crystal  space group  theory  result
Sc4Pb3O12  R3  r2SCAN meta-GGA  D_calc 7.01 g/cc; decomposition energy (negative if stable) 31 meV/atom; crystal binding energy relative to isolated atoms 5.52 eV per atom
AuCu5Pt14Na9Rb  C2/m  DFT (PBEsol)  D_calc 11.44 g/cc; decomposition energy (negative if stable) 44 meV/atom; Fermi-level density of states 0.41 per eV per atom
Zn2SI2  P3m1  r2SCAN+rVV10  D_calc 4.98 g/cc; decomposition energy (negative if stable) 184 meV/atom; crystal binding energy relative to isolated atoms 2.48 eV per atom
Pt2CoFe  I4/mmm  r2SCAN meta-GGA  D_calc 15.35 g/cc; decomposition energy (negative if stable) -28 meV/atom; crystal binding energy relative to isolated atoms 5.48 eV per atom; Fermi-level density of states 0.43 per eV per atom
Al2Zn2Ir5NaAs  P4/nmm  r2SCAN meta-GGA  D_calc 12.18 g/cc; decomposition energy (negative if stable) 178 meV/atom; crystal binding energy relative to isolated atoms 4.96 eV per atom; Fermi-level density of states 0.54 per eV per atom
ordered In0.5Ga0.25Al0.25As  R3m  r2SCAN+rVV10  D_calc 5.13 g/cc; decomposition energy (negative if stable) 31 meV/atom; crystal binding energy relative to isolated atoms 3.45 eV per atom
HfMgLu2O6  R-3  r2SCAN meta-GGA  D_calc 8.62 g/cc; decomposition energy (negative if stable) 72 meV/atom; crystal binding energy relative to isolated atoms 6.98 eV per atom
AlInMgSiO6  R3  r2SCAN meta-GGA  D_calc 5.20 g/cc; decomposition energy (negative if stable) 151 meV/atom; crystal binding energy relative to isolated atoms 5.62 eV per atom
Ga5KGe3Si12Se4  P-3m1  r2SCAN+rVV10  D_calc 3.60 g/cc; decomposition energy (negative if stable) 22 meV/atom; crystal binding energy relative to isolated atoms 4.14 eV per atom
Al2Re3Mo  P4mm  r2SCAN meta-GGA  D_calc 13.54 g/cc; decomposition energy (negative if stable) 25 meV/atom; crystal binding energy relative to isolated atoms 6.18 eV per atom; Fermi-level density of states 0.39 per eV per atom
Rh2Se3  R-3  r2SCAN+rVV10  D_calc 7.58 g/cc; decomposition energy (negative if stable) 59 meV/atom; crystal binding energy relative to isolated atoms 4.41 eV per atom; Fermi-level density of states 0.25 per eV per atom
Bi12MoSb11Te36  P1  r2SCAN+rVV10  D_calc 6.99 g/cc; decomposition energy (negative if stable) 37 meV/atom; crystal binding energy relative to isolated atoms 2.80 eV per atom